Computed values

| compound | space group | functional | calculated least direct gap [eV] | density [g/cm³] | energy above competing phases [meV/atom] |
|---|---|---|---|---|---|
| Ni$_7$Mn$_8$O$_{24}$ | No. 143 | hybrid DFT (HSE06) | 2.38 | 5.70 | 56 |